First-principles data

1. Hf4BN3 (Pm-3m), temperature: 300: Boltzmann equation in PET-MAD, on a structure that the potential relaxed and DFT didn't (remark: without scattering by electrons; metallic, and in good metals electrons carry most of the heat; the lattice part leaves out scattering by electrons, so may be too high) mean lattice thermal conductivity κL at 300 K (BTE, machine learning potential) 29.45 W m-1 K-1, lattice thermal conductivity along the most conductive direction at 300 K from the Boltzmann transport equation with a machine-learned potential 29.45 W m-1 K-1, lattice contribution to the thermal conductivity at 300 K, minimized over direction (Boltzmann equation, ML interatomic potential) 29.45 W m-1 K-1, max/min LTC anisotropy at 300 K (MLIP-BTE) 1.00, directionally averaged lattice thermal conductivity κL of the isotopically pure crystal at 300 K from the phonon BTE with an ML potential 31.37 W m-1 K-1, lattice contribution to the a-axis thermal conductivity at 300 K (MLFF + BTE) 29.45 W m-1 K-1
2. Ca2Ti3O8 (C2/m), temperature: 300: Boltzmann equation in PET-MAD, on a structure that the potential relaxed and DFT didn't mean lattice thermal conductivity κL at 300 K (BTE, machine learning potential) 3.47 W m-1 K-1, lattice thermal conductivity along the most conductive direction at 300 K from the Boltzmann transport equation with a machine-learned potential 3.93 W m-1 K-1, lattice contribution to the thermal conductivity at 300 K, minimized over direction (Boltzmann equation, ML interatomic potential) 2.74 W m-1 K-1, max/min LTC anisotropy at 300 K (MLIP-BTE) 1.43, directionally averaged lattice thermal conductivity κL of the isotopically pure crystal at 300 K from the phonon BTE with an ML potential 3.48 W m-1 K-1, avg. phonon linewidth/frequency (300 K, BTE, ML potential) 6.30 %
3. NaInSn2 (P2_12_12_1), temperature: 300: Boltzmann equation in PET-MAD, on a structure that the potential relaxed and DFT didn't mean lattice thermal conductivity κL at 300 K (BTE, machine learning potential) 0.74 W m-1 K-1, lattice thermal conductivity along the most conductive direction at 300 K from the Boltzmann transport equation with a machine-learned potential 0.89 W m-1 K-1, lattice contribution to the thermal conductivity at 300 K, minimized over direction (Boltzmann equation, ML interatomic potential) 0.64 W m-1 K-1, max/min LTC anisotropy at 300 K (MLIP-BTE) 1.39, directionally averaged lattice thermal conductivity κL of the isotopically pure crystal at 300 K from the phonon BTE with an ML potential 0.74 W m-1 K-1, avg. phonon linewidth/frequency (300 K, BTE, ML potential) 4.47 %
4. Ba2CdAs2 (Cmc2_1), temperature: 300: Boltzmann equation in PET-MAD, on a structure that the potential relaxed and DFT didn't mean lattice thermal conductivity κL at 300 K (BTE, machine learning potential) 1.16 W m-1 K-1, lattice thermal conductivity along the most conductive direction at 300 K from the Boltzmann transport equation with a machine-learned potential 1.60 W m-1 K-1, lattice contribution to the thermal conductivity at 300 K, minimized over direction (Boltzmann equation, ML interatomic potential) 0.80 W m-1 K-1, max/min LTC anisotropy at 300 K (MLIP-BTE) 2.00, directionally averaged lattice thermal conductivity κL of the isotopically pure crystal at 300 K from the phonon BTE with an ML potential 1.16 W m-1 K-1, avg. phonon linewidth/frequency (300 K, BTE, ML potential) 2.70 %
5. In2SnTe (I-42d), temperature: 300: Boltzmann equation in PET-MAD, on a structure that the potential relaxed and DFT didn't mean lattice thermal conductivity κL at 300 K (BTE, machine learning potential) 5.48 W m-1 K-1, lattice thermal conductivity along the most conductive direction at 300 K from the Boltzmann transport equation with a machine-learned potential 5.53 W m-1 K-1, lattice contribution to the thermal conductivity at 300 K, minimized over direction (Boltzmann equation, ML interatomic potential) 5.37 W m-1 K-1, max/min LTC anisotropy at 300 K (MLIP-BTE) 1.03, directionally averaged lattice thermal conductivity κL of the isotopically pure crystal at 300 K from the phonon BTE with an ML potential 5.53 W m-1 K-1, avg. phonon linewidth/frequency (300 K, BTE, ML potential) 1.38 %
6. ordered MgSnAs0.5P1.5 (C2), temperature: 300: Boltzmann equation in PET-MAD, on a structure that the potential relaxed and DFT didn't mean lattice thermal conductivity κL at 300 K (BTE, machine learning potential) 13.60 W m-1 K-1, lattice thermal conductivity along the most conductive direction at 300 K from the Boltzmann transport equation with a machine-learned potential 14.94 W m-1 K-1, lattice contribution to the thermal conductivity at 300 K, minimized over direction (Boltzmann equation, ML interatomic potential) 12.63 W m-1 K-1, max/min LTC anisotropy at 300 K (MLIP-BTE) 1.18, directionally averaged lattice thermal conductivity κL of the isotopically pure crystal at 300 K from the phonon BTE with an ML potential 14.13 W m-1 K-1, avg. phonon linewidth/frequency (300 K, BTE, ML potential) 0.76 %
7. MgHg2Te3 (Cc), temperature: 300: Boltzmann equation in PET-MAD, on a structure that the potential relaxed and DFT didn't mean lattice thermal conductivity κL at 300 K (BTE, machine learning potential) 0.77 W m-1 K-1, lattice thermal conductivity along the most conductive direction at 300 K from the Boltzmann transport equation with a machine-learned potential 0.97 W m-1 K-1, lattice contribution to the thermal conductivity at 300 K, minimized over direction (Boltzmann equation, ML interatomic potential) 0.54 W m-1 K-1, max/min LTC anisotropy at 300 K (MLIP-BTE) 1.81, directionally averaged lattice thermal conductivity κL of the isotopically pure crystal at 300 K from the phonon BTE with an ML potential 0.77 W m-1 K-1, avg. phonon linewidth/frequency (300 K, BTE, ML potential) 5.65 %